wurtzite GaN, B_Ga-N_i associate, charge +3, Cs symmetry, local vibrational mode: the 3rd highest of 13
functional: RPBE at r2SCAN's lattice
harmonic wavenumber: 1132 cm-1

a-InGaZnO (In:Ga:Zn = 1:1:2), In atom (with a share of the trapped electrons; neighbours O at 2.15, 2.15, 2.22 and 2.31 Å; H at 2.37 Å; nearest metal Ga at 2.74 Å; 2.03 Å from the defect) at an O vacancy holding one H (charge -1; as H on metal; the missing O was bonded to 1 In, 1 Ga and 2 Zn; nearest metals In at 2.0 Å, Zn at 2.0 Å, Zn at 2.1 Å, Ga at 2.2 Å and Zn at 3.4 Å)
functional: r2SCAN
remark: a learned potential made the glass; metals trap two of the electrons, and in HSE06 such forms are almost never as stable as charge +1
gain of s electrons in the atom's sphere (relative to the same atom without the defect): 0.09

α-quartz SiO2 in P3221, Al on Si's site next to a vacancy of O, net spin 0 μB at charge +1 and 1 μB at charge 0, in a metastable form at charge +1
functional: r2SCAN
remark: it has rearranged away from the named sites; one charge is never the lowest (negative U); one vibration describes it poorly; such values missed their lab check
Huang Rhys factor (charge +1, from the geometry of charge 0): 85
effective phonon energy (charge +1, along the +1/0 configuration coordinate): 30 meV
Huang Rhys factor (charge 0, from the geometry of charge +1): 97
effective phonon energy (charge 0, along the +1/0 configuration coordinate): 26 meV

rutile SnO2 in P42/mnm, Cd_Sn center, charge 0, spin 1, about D2h symmetry, nucleus: Sn with 6 O at 2.06 Å, 3.72 Å from the atom with the most spin, mean of 4 alike
functional: HSE06
net spin on the atom (in its Voronoi cell): -0.001 electrons

alpha-Al2O3 in R-3c, Hf_Al-Hf_Al associate, charge -2, atom: Hf with 6 O at 2.02 to 2.29 Å, part of the defect
functional: r2SCAN ΔSCF
remark: such values missed their lab check, which had only other elements; the frozen core may make Hf's shifts 10 to 20% too large
initial-state part of the Hf 4f shift (relative to Hf on Al's site at charge +1): -4.14 eV

ZnSe (F-43m) with Na on 3.12% of the Zn sites (6.9×10²⁰ cm⁻³), periodic array of neutral dopants, at the undoped r2SCAN lattice, no spin-orbit coupling
functional: LAK on r2SCAN geometries
remark: not checked against measurements
number of free holes per dopant: 1

Al/W co-substituted Pca2₁ HfO2 (Al on 6.25% of cation sites, W on 3.12% of cation sites), stress-free, one quasi-random Hf29Al2WO64 cell, uniform polarization reversal with oxygen crossing the cation planes, through Pbcm
functional: r2SCAN
remark: not checked against measurements
switching barrier: 175.0 meV per formula unit
energy of the reversed state relative to the start, with the dopants left in place: 6.6 meV per formula unit
spontaneous polarization (half the charge switched along c): 79.7 μC/cm²

gaseous Te(tBu)Cl⁺, doublet, cation of: (tert-butyl)chlorotellurium
functional: ωB97X-D3(BJ)
Te-C distance (center to ligand): 2.154 Å
Te-Cl distance: 2.247 Å
C-Te-Cl angle: 100 degrees

rhombohedral BaTiO3, Br_O center
functional: r2SCAN with HSE06 band edges
remark: a further charge may be stable; this method missed its lab check
highest stable charge: 1 e
lowest stable charge: 0.00 e

GeSe2 glass, reaction Se-Se + H2S → Se-SH + H-Se of one molecule with one Se-Se bond, at one 2.36 Å bond picked as typical, with the attacked Se bonded to 1 Se and 1 Ge, and the leaving Se to 1 Ge and 1 Se at an angle of 98° to the bond
functional: rev-vdW-DF2 on r2SCAN+rVV10 geometries
remark: not checked against measurements; a learned potential made the glass
energy of the molecule beside the bond before it reacts (relative to the free gas and the empty glass): -0.27 eV

H-terminated Si(110) (one H per surface Si atom), etch step (*Si)(*SiH)2Si• + NF3(g) → (*Si)(*SiH)2SiF + NF2(g) (the dangling bond taking F from NF3), 1.25 nm² cell
functional: HSE06-D3(BJ)//r2SCAN+rVV10
remark: its k-points omit Γ, so the gap may be too wide
lowest unoccupied level of the slab (after the step, with any gaseous product gone, relative to vacuum): -3.18 eV

LiF(100), ligand transfer F* + Si(CH3)3(OCH3) → OCH3* + SiF(CH3)3, which hands OCH3 to a top Li atom (originally bonded to 5 F), 1.18 nm² cell
functional: RPBE//r2SCAN+rVV10
remark: not checked against measurements
adsorption energy before reaction (negative if bound): 0.30 eV
reaction energy (from the separated reactants to the separated products, in the surface's lowest form found): 0.65 eV

non-crystalline In-Ga oxide of metal composition In:Ga = 3:1, O atom (bonded to 3 In and 1 Ga; 3.50 Å from the defect) at an O vacancy (charge 0; the missing O was bonded to 3 In; nearest metals In at 1.6 Å, In at 1.8 Å, In at 2.3 Å, Ga at 3.6 Å and In at 3.8 Å)
functional: r2SCAN
remark: not checked against measurements; a learned potential made the glass; with the core hole its sign may differ
initial-state O 1s binding-energy shift (relative to its element's mean in the defect-free film): -0.02 eV
initial-state O 1s binding-energy shift (relative to the same atom without the defect): -0.07 eV

dissociation of adsorbed (CH3)3CNH2 into CH3C(CH2)(CH3)NH2* and H* on Ru(0001) bearing 2.9 trimethylenemethane per nm², 1.02 nm² cell, tmm: trimethylenemethane
functional: harmonic transition-state theory on r2SCAN+rVV10//rev-vdW-DF2
remark: the same calculation in rev-vdW-DF2 missed its lab check on clean surfaces' barriers; may be too fast, as any rise to the separated fragments isn't counted
log10 of the forward rate constant in s⁻¹ (200 °C): 4.2
log10 of the forward rate constant in s⁻¹ (300 °C): 5.2
log10 of the forward rate constant in s⁻¹ (400 °C): 5.9
log10 of the reaction probability per collision from the gas (300 °C, if the layer doesn't block it): -7.4

amorphous In-Zn oxide (In:Zn = 1:2), O atom (neighbours Zn at 1.93 Å (which has 4 O), Zn at 2.01 Å (5 O), Zn at 2.10 Å (4 O), In at 2.14 Å (5 O); 2.03 Å from the defect) at an O vacancy (charge +2; the missing O was bonded to 2 In and 2 Zn; nearest metals In at 2.4 Å, In at 2.4 Å, Zn at 2.5 Å, Zn at 2.5 Å and Zn at 2.8 Å)
functional: HSE06 ΔSCF on r2SCAN geometries
remark: not checked against measurements; a learned potential made the glass; includes a lasting rearrangement of the glass; without the cell's charged background, about 0.2 eV higher per unit of positive charge
core-level O 1s binding-energy shift (relative to its element's mean in the defect-free film): 0.59 eV

rock salt-type GaN:Zn,Mo (37.5% Zn, 12.5% Mo, relative to all cations), stress-free, one quasi-random Ga24Zn18Mo6N48 cell
functional: LDA
remark: the same calculation in HSE06 missed its lab check
calculated band gap (counting any defect levels): 0.80 eV

diamond (C), Na_C center, charge 0, spin 3/2, about Td symmetry, nucleus: C with 4 C at 1.52 to 1.54 Å, 3.67 Å from the atom with the most spin, mean of 12 alike
functional: r2SCAN on HSE06 geometries
remark: in a test radical the isotropic part was over 25% off the all-electron value
isotropic ¹³C hyperfine coupling a: 2.64 MHz
axial ¹³C hyperfine coupling b (A∥ = a + 2b): 0.53 MHz

Si–C bond scission by water in the low-k SiOCH cluster model Si(OH)3–CH3 under aqueous conditions, 4 further explicit waters, in pure water, direct path with no adduct
functional: ωB97M-V/SMD//B3LYP-D4
remark: this method missed its lab check
gas-phase electronic part of the Gibbs energy barrier at 25 °C: 132.7 kJ/mol
continuum solvation part of the Gibbs energy barrier at 25 °C: 22.7 kJ/mol
zero-point part of the Gibbs energy barrier at 25 °C: -0.9 kJ/mol
thermal enthalpy part of the Gibbs energy barrier at 25 °C: -5.0 kJ/mol
entropic (-TΔS) part of the Gibbs energy barrier at 25 °C: 57.9 kJ/mol

macedonite (PbTiO3), Pt_Ti center, in the growth that favours it most, with chemical potentials relative to the elements of -0.12 eV for Pt and -8.05 eV for Ti
functional: r2SCAN with HSE06 band edges
remark: not checked against measurements
formation energy with Fermi level at valence band top (charge 0): 1.25 eV
formation energy with Fermi level at valence band top (charge -1): 3.05 eV
formation energy with Fermi level at valence band top (charge -2): 4.67 eV
formation energy with Fermi level at valence band top (charge -3): 6.99 eV
formation energy with Fermi level at valence band top (charge -4): 8.81 eV
formation energy with Fermi level in mid gap: 1.25 eV

single vanadium adatom on a bare MgO(100) surface
functional: rev-vdW-DF2
remark: the same calculation in r2SCAN+rVV10 missed its lab check on metal adatoms; functionals disagree on its spin
adsorption energy from the free atom (negative if bound): -1.320 eV

surface-hydroxylated m-ZrO2(-111) (4.5 OH_br/nm²), surface Zr atom (bonded to 6 O, and to O of the adsorbate; 1.3 Å below the adsorbate-free surface's top heavy atom) beside reacted SOCl2 (split into OS (on O and Zr), HCl (with H from the slab, on Zr) and Cl (on Zr)), coverage 0.75 per nm²
functional: HSE06 ΔSCF on r2SCAN+rVV10 geometries
remark: its lab check passed, but had no case like this; its calibration, in a metal, may not carry over; other products may be lower; less sure for a transition metal in a compound
core-level Zr 3d5/2 binding energy (from the vacuum level of the adsorbate-free surface, calibrated to one measured line): 186.50 eV

zincblende CdTe, V_Cd center, in its lowest form at each charge
functional: HSE06
remark: not checked against measurements
change in formation energy at a hydrostatic volume change of -1.5% (charge 0): -32 meV
change in formation energy at a hydrostatic volume change of +1.5% (charge 0): 11 meV
change in formation energy at -2% biaxial strain in the (001) plane in the most favourable orientation (charge 0): -148 meV
change in formation energy at +2% biaxial strain in the (001) plane in the most favourable orientation (charge 0): -51 meV
change in formation energy at -1% strain under uniaxial stress along [110] in the most favourable orientation (charge 0): -50 meV
change in formation energy at +1% strain under uniaxial stress along [110] in the most favourable orientation (charge 0): -11 meV

bare NiSi(010), in the setting Pnma, whose b is the shortest axis, C atom (in C4H9S; bonded to 2 H, C and S) of reacted BuSH (split into C4H9S (on Si) and H (on Si)), coverage 0.89 per nm²
functional: r2SCAN on r2SCAN+rVV10 geometries
remark: the thin slab distorts; the surface is metastable, as it has a lower form; other products may be lower
Bader charge of C (ground state): -0.12 e
Bader charge of C (with the core hole, counting its charge): -1.07 e
adsorbate's gain of Bader electrons with the core hole (which overstates the charge transfer): 0.57

Ru(EtCp)2 adsorbed on hydroxylated bixbyite In2O3(111), with 3.4 bridging OH per nm², coverage 0.56 per nm², intact
functional: HSE06-D3//r2SCAN+rVV10
remark: not checked against measurements
adsorption energy (negative if bound): -1.38 eV